First-principles data

GGA-PBEsol gives the band of the O-H stretch of weakly hydrogen-bonded OH bonded to two Al (2 modes per cell) at the reacting site before the step O-H* + O-HfCl3* → (O)2HfCl2* + HCl (earlier: HfCl4 binds at O-H and loses Cl as HCl) on hydroxylated α-Al2O3(0001), with 15.3 bridging OH per nm² (1.4 nm² cell) (remark: not checked against measurements; rough, from few k-points) an IR band intensity per simulation cell (sum over both field directions parallel to the surface) of 300 km/mol.
HSE06 predicts that Be on B's site next to a vacancy of B in cubic BAs [F-43m] (in its lowest form at each charge) (remark: the spin is unsure; not checked against measurements) has a minimum eigenvalue of the elastic dipole tensor P(q = -1), electron chemical potential at the VBM (positive for a defect that expands the host) of -12.0 eV, a second-largest principal value of the elastic dipole tensor Pij at q = -1 with the Fermi level at the valence band edge (positive sign for expansion) of 3.8 eV and a P1 in the -1 charge state for EF = Ev (elastic dipole principal values ordered P1 ≥ P2 ≥ P3, positive for dilatation of the crystal) of 14.0 eV.
r²SCAN on HSE06 geometries predicts that Ga on Ti's site next to a vacancy of O in rutile TiO2 [P42/mnm] (charge 0, spin 1/2, about C1 symmetry, nucleus: Ti with 6 O at 1.86 to 2.03 Å, 2.83 Å from the atom with the most spin) (remark: the defect's images may have set the spin's place) has a ∫(ρ↑ − ρ↓) dV over the atom's Voronoi cell of 0.116 electrons.
r²SCAN gives O diffusion along the coincidence interface between Mo (110) and the N-terminated (111) face of TiN (lattices matched 14:13 by surface cells, in-plane rotation 0.8°, TiN lattice strained to fit by 0.2% and -2.7%) (remark: this method missed its lab check; an idealized interface; the path in the bulk is nearly flat, and its top is unsure) an activation energy in the easiest direction minus the bulk value of 1.86 eV and an activation enthalpy of s·δ·Dgb relative to volume diffusion, lowest-energy direction of -0.30 eV.
r²SCAN-D4//ωB97X-D3(BJ) predicts that vapor-phase NH3 addition to CrO2Cl2 producing Cr(NH2O)(OH)Cl2 (remark: not checked against measurements; spin-contaminated; part of the path wasn't followed, so the barrier may be higher; one step's saddle wasn't found in DFT) has a singlet TS enthalpy at 298 K with respect to the isolated reactants (step 1 of 2) of 100.3 kJ mol⁻¹.
r²SCAN predicts that HfO2:(Al,Ta) in the polar Pca2₁ phase, on 6.25% and 6.25% of cation sites respectively (in-plane lattice fixed to the polar phase's (001) plane at -2% biaxial strain, most stable orientation of this phase, one Hf28Al2Ta2O64 special quasirandom structure) (remark: not checked against measurements) has a relative energy (polar Pca2_1 film = 0) of -10.2 meV per formula unit.
r²SCAN-D4/SMD//B3LYP-D4 gives the aqueous cleavage of the Si-O bond of Si(CH2Cl)(CH3)2-OSiH3 (a cluster model of a silylated oxide or low-k film) by HF with H3O⁺ (3 further explicit waters, etchant at 1 mol/L, its parts already together, direct path with no adduct) (remark: this method missed its lab check) a Gibbs free energy of activation ΔG‡ at 25 °C for the greatest climb from the reactants or any previously reached minimum of 81.2 kJ mol⁻¹ and a lg(k/s⁻¹) per bond from Eyring theory at 25 °C and c(preassociated etchant) = 1 mol/L of -1.4.
LAK on r²SCAN geometries gives an O atom (bonded to 3 Zn; to 4 Zn without the defect; 3.97 Å from the defect) at an O vacancy with one H 3.9 Å away (charge -1; as H on metal; the missing O was bonded to 1 Ga and 3 Zn; the metals nearest to the vacant site are Zn at 1.5 Å, Zn at 1.6 Å, Zn at 1.8 Å, Zn at 2.0 Å and Zn at 3.3 Å) in amorphous Ga-Zn oxide (Ga:Zn = 1:2) (remark: such values missed their lab check; a learned potential made the glass; metals trap two of the electrons, and in HSE06 such forms are almost never as stable as charge +1) a ¹⁷O quadrupole coupling C_Q (eQV_zz/h) of 3.98 MHz.
RPBE//rev-vdW-DF2 predicts that Hf(NH3)F2(a) → HfF2(a) + NH3(a), HfN(100), Hf/N termination has an activation energy from the adsorbed reactant of 0.95 eV.
r²SCAN with semicore states predicts that a Zn atom (bonded to 4 O at 1.89 to 2.11 Å) (the 3rd highest in coupling of 3 such) in a-Ga-Zn-O (cation ratio Ga:Zn = 1:5) (quenched structure 3, no defects) (remark: such values missed their lab check; a learned potential made the glass) has a zinc-67 quadrupolar coupling C_Q of -29.4 MHz.
rev-vdW-DF2 gives the reaction Ru(dmpd)2* → Ru(CH3C(CH)CHC(CH2)CH3)(dmpd)* + H* on Ru(0001) precovered with 5.0 H per nm² (1.59 nm² cell, dmpd: 2,4-dimethylpentadienyl) (remark: this method missed its lab check on clean surfaces' barriers; the search may have missed a lower arrangement of the layer) an activation energy from the adsorbed reactant of 0.22 eV and a difference in gas-referenced transition-state energy between the covered and clean surfaces (covered − clean) of 0.12 eV.
HSE06 ΔSCF on r²SCAN+rVV10 geometries predicts that a C atom (bonded to 2 H and 2 C; one of 2 alike) of intact adsorbed Ru(EtCp)2 on clean (111)-oriented Cu2O surface (surface concentration Γ = 0.81 nm⁻²) (remark: not checked against measurements; another termination may be more stable; the surface is metastable, as it has a lower form) has a core-level C 1s binding-energy shift (relative to C bonded to 2 H and 2 C in gaseous Ru(EtCp)2) of -0.09 eV.